Calculated properties

We ran DFT (r2SCAN) on a He interstitial defect in ZrSi2 (space group Cmcm, orthorhombic) (most favorable position, He 5-fold coordinated by Si) (remark: rough, from a coarse k-mesh) and found that its relaxation volume is 7.8 Å³.

When the Mg-Be pair (Mg_{Si}–Be_{Si}) in 4H-SiC (ground-state structure at each charge state q) is calculated with DD-r2SCAN (remark: not checked against measurements), the relaxation volume (charge 0) is 6.4 Å³, the slope of the formation energy with tensile biaxial strain in the (001) plane (charge 0) is -141 meV/%, the slope of the formation energy with tensile strain under uniaxial stress along [100] (charge 0, minimum over orientations) is -98 meV/% and the slope of the formation energy with tensile strain under uniaxial stress along [100] (charge 0, maximum over orientations) is -6 meV/%.

We ran DFT (r2SCAN) on N at a vacancy trap on the C sublattice of WC (space group P-6m2, hexagonal) (N adjacent to 6 W and 2 C) (remark: rough, from a coarse k-mesh) and found that its relaxation volume is -0.8 Å³.

We ran hybrid DFT (HSE06) on the vacancy-Zn pair (V_{Al}–Zn_{Al}) in theta-Al2O3 (in the lowest-energy configuration along its migration path) (remark: the pair may not be bound; a rival form or path lies close; not checked against measurements) and found that its relaxation volume (charge -4, Fermi level at the valence band top) is 6.4 Å³ and its relaxation volume (charge -4, Fermi level at the conduction band bottom) is -22.7 Å³.

When a vanadium substitutional on Zn in B4 ZnO (ground-state structure at each charge state q) is calculated with DFT (r2SCAN) (remark: not checked against measurements), the relaxation volume (charge +1, Fermi level at the valence band top) is 3.1 Å³, the relaxation volume (charge +1, Fermi level at the conduction band bottom) is 4.8 Å³, the slope of the formation energy with tensile biaxial strain in the (001) plane (charge +1, Fermi level at the valence band top) is -53 meV/% and the slope of the formation energy with tensile strain under uniaxial stress along [100] (charge +1, Fermi level at the valence band top) is -14 meV/%.

When the N-Ca pair (N_{O}–Ca_{Zr}) in baddeleyite (ZrO2) (ground-state structure at each charge state q) is calculated with hybrid DFT (HSE06) (remark: not checked against measurements), the relaxation volume (charge +3, Fermi level at the valence band top) is 16.8 Å³, the relaxation volume (charge +3, Fermi level at the conduction band bottom) is 15.1 Å³, the slope of the formation energy with tensile biaxial strain in the (001) plane (charge +3, Fermi level at the valence band top) is -132 meV/% and the slope of the formation energy with tensile strain under uniaxial stress along [100] (charge +3, Fermi level at the valence band top) is -80 meV/%.

When interstitial B (B_{i}) diffusion in Ta2N (space group P-31m, trigonal) (ground state B on a N site with the N kicked out, highest saddle point for in-plane migration in (001), B coordinated by 6 Ta) is calculated with DFT (r2SCAN) (remark: rough, from a coarse k-mesh), the relaxation volume is 7.5 Å³.

We ran hybrid DFT (HSE06) on the Cu-In pair (Cu_{i}–In_{Hf}) in monoclinic HfO2 (ground-state structure at each charge state q) (remark: not checked against measurements) and found that its relaxation volume (charge 0) is 8.5 Å³, its slope of the formation energy with tensile biaxial strain in the (001) plane (charge 0) is -138 meV/% and its slope of the formation energy with tensile strain under uniaxial stress along [100] (charge 0) is -60 meV/%.

We ran DD-r2SCAN on the N-C pair (N_{O}–C_{N}) in sinoite (Si2N2O) (ground-state structure at each charge state q) (remark: not checked against measurements) and found that its relaxation volume (charge -1, Fermi level at the valence band top) is 8.9 Å³ and its relaxation volume (charge -1, Fermi level at the conduction band bottom) is -1.2 Å³.

We ran DFT (r2SCAN) on N on O's site next to a vacancy of O in ZrSiO4 (space group I41/amd) (in its lowest form at each charge) (remark: not checked against measurements) and found that its relaxation volume (charge -1, Fermi level at the valence band top) is -0.3 Å³, its relaxation volume (charge -1, Fermi level at the conduction band bottom) is -4.7 Å³, its slope of the formation energy with tensile biaxial strain in the (001) plane (charge -1, Fermi level at the valence band top) is -11 meV/%, its slope of the formation energy with tensile strain under uniaxial stress along [100] (charge -1, Fermi level at the valence band top, minimum over orientations) is -15 meV/% and its slope of the formation energy with tensile strain under uniaxial stress along [100] (charge -1, Fermi level at the valence band top, maximum over orientations) is 5 meV/%.

When N on O's site next to Y on Hf's site in HfSiO4 (space group I41/amd) (in its lowest form at each charge) is calculated with hybrid DFT (HSE06) (remark: the pair may not be bound; not checked against measurements), the relaxation volume (charge -2, Fermi level at the valence band top) is 13.0 Å³, the relaxation volume (charge -2, Fermi level at the conduction band bottom) is 5.1 Å³, the slope of the formation energy with tensile biaxial strain in the (001) plane (charge -2, Fermi level at the valence band top) is -219 meV/%, the slope of the formation energy with tensile strain under uniaxial stress along [100] (charge -2, Fermi level at the valence band top, minimum over orientations) is -110 meV/% and the slope of the formation energy with tensile strain under uniaxial stress along [100] (charge -2, Fermi level at the valence band top, maximum over orientations) is -99 meV/%.

We ran DD-r2SCAN on the vacancy-Sc pair (V_{Ga}–Sc_{Ga}) in alpha-GaN (ground-state structure at each charge state q) (remark: the spin is unsure; not checked against measurements) and found that its relaxation volume (charge 0) is 9.0 Å³, its slope of the formation energy with tensile biaxial strain in the (001) plane (charge 0) is -230 meV/%, its slope of the formation energy with tensile strain under uniaxial stress along [100] (charge 0, minimum over orientations) is -79 meV/% and its slope of the formation energy with tensile strain under uniaxial stress along [100] (charge 0, maximum over orientations) is -76 meV/%.

We ran DD-r2SCAN on the Zn-Be pair (Zn_{Ga}–Be_{Ga}) in monoclinic Ga2O3 (ground-state structure at each charge state q) (remark: not checked against measurements) and found that its relaxation volume (charge -1, Fermi level at the valence band top) is -2.9 Å³ and its relaxation volume (charge -1, Fermi level at the conduction band bottom) is -10.1 Å³.

When the N-N pair (N_{O}–N_{O}) in rhombohedral LaAlO3 (ground-state structure at each charge state q) is calculated with DFT (r2SCAN) (remark: rough, as the host's stress is far from linear; not checked against measurements), the relaxation volume (charge +2, Fermi level at the valence band top) is 10.0 Å³ and the relaxation volume (charge +2, Fermi level at the conduction band bottom) is 8.1 Å³.

When the Mg-B pair (Mg_{Si}–B_{Si}) in beta-Si3N4 (ground-state structure at each charge state q) is calculated with hybrid DFT (HSE06) (remark: not checked against measurements), the relaxation volume (charge -2, Fermi level at the valence band top) is 3.1 Å³ and the relaxation volume (charge -2, Fermi level at the conduction band bottom) is -1.4 Å³.

When the vacancy-In pair (V_{Se}–In_{Zn}) in zinc blende ZnSe (ground-state structure at each charge state q) is calculated with DD-r2SCAN (remark: the pair may not be bound; not checked against measurements), the relaxation volume (charge +3, Fermi level at the valence band top) is 40.0 Å³, the relaxation volume (charge +3, Fermi level at the conduction band bottom) is 73.6 Å³, the slope of the formation energy with tensile biaxial strain in the (001) plane (charge +3, Fermi level at the valence band top) is -138 meV/%, the slope of the formation energy with tensile strain under uniaxial stress along [110] (charge +3, Fermi level at the valence band top, minimum over orientations) is -71 meV/% and the slope of the formation energy with tensile strain under uniaxial stress along [110] (charge +3, Fermi level at the valence band top, maximum over orientations) is -68 meV/%.

When the B-As pair (B_{Ga}–As_{Ga}) in cubic GaAs (ground-state structure at each charge state q) is calculated with hybrid DFT (HSE06), the relaxation volume (charge 0) is -13.6 Å³, the slope of the formation energy with tensile biaxial strain in the (001) plane (charge 0, minimum over orientations) is 17 meV/%, the slope of the formation energy with tensile biaxial strain in the (001) plane (charge 0, maximum over orientations) is 97 meV/%, the slope of the formation energy with tensile strain under uniaxial stress along [110] (charge 0, minimum over orientations) is -59 meV/% and the slope of the formation energy with tensile strain under uniaxial stress along [110] (charge 0, maximum over orientations) is 75 meV/%.

When In on Zr's site next to a vacancy of Zr in rock-salt ZrN (space group Fm-3m) (in the lowest form on its migration path) is calculated with RPBE (remark: a rival form or path lies close; not checked against measurements), the relaxation volume is -0.9 Å³.

We ran DD-r2SCAN on Al on Sn's site next to Al on Sn's site in rutile SnO2 (space group P42/mnm) (in its lowest form at each charge) (remark: the pair may not be bound; not checked against measurements) and found that its relaxation volume (charge -2, Fermi level at the valence band top) is -13.5 Å³, its relaxation volume (charge -2, Fermi level at the conduction band bottom) is -30.7 Å³, its slope of the formation energy with tensile biaxial strain in the (001) plane (charge -2, Fermi level at the valence band top) is 154 meV/% and its slope of the formation energy with tensile strain under uniaxial stress along [100] (charge -2, Fermi level at the valence band top) is 31 meV/%.

When the vacancy-S pair (V_{O}–S_{O}) in periclase (MgO) (in the lowest-energy configuration along its migration path) is calculated with DFT (r2SCAN) (remark: a rival form or path lies close; not checked against measurements), the relaxation volume (charge 0) is 19.0 Å³.

We ran hybrid DFT (HSE06) on Na on Ca's site next to a vacancy of F in CaF2 (space group Fm-3m) (in its lowest form at each charge) (remark: not checked against measurements) and found that its relaxation volume (charge 0) is 0.0 Å³, its slope of the formation energy with tensile biaxial strain in the (001) plane (charge 0) is 0 meV/%, its slope of the formation energy with tensile strain under uniaxial stress along [110] (charge 0, minimum over orientations) is -3 meV/% and its slope of the formation energy with tensile strain under uniaxial stress along [110] (charge 0, maximum over orientations) is 3 meV/%.

We ran DFT (r2SCAN) on the Mg-C pair (Mg_{Hf}–C_{O}) in HfZrO4 (space group Pc, monoclinic) (ordered alloy, lowest-energy configuration for each charge state) (remark: not checked against measurements) and found that its relaxation volume (charge +2, Fermi level at the valence band top) is 4.4 Å³, its relaxation volume (charge +2, Fermi level at the conduction band bottom) is 8.5 Å³, its slope of the formation energy with tensile biaxial strain in the (001) plane (charge +2, Fermi level at the valence band top) is -69 meV/% and its slope of the formation energy with tensile strain under uniaxial stress along [100] (charge +2, Fermi level at the valence band top) is -24 meV/%.

When vanadium (V, which isn't a vacancy) on Zn's site in zinc-blende ZnS (space group F-43m) (in its lowest form at each charge) is calculated with hybrid DFT (HSE06) (remark: not checked against measurements), the relaxation volume (charge +1, Fermi level at the valence band top) is 5.1 Å³, the relaxation volume (charge +1, Fermi level at the conduction band bottom) is 15.2 Å³, the slope of the formation energy with tensile biaxial strain in the (001) plane (charge +1, Fermi level at the valence band top) is -20 meV/% and the slope of the formation energy with tensile strain under uniaxial stress along [110] (charge +1, Fermi level at the valence band top) is -10 meV/%.

We ran DFT (r2SCAN) on a Nb substitutional on Ti in B1 TiC (remark: not checked against measurements) and found that its relaxation volume is 2.4 Å³, its slope of the formation energy with tensile biaxial strain in the (001) plane is -60 meV/% and its slope of the formation energy with tensile strain under uniaxial stress along [100] is -24 meV/%.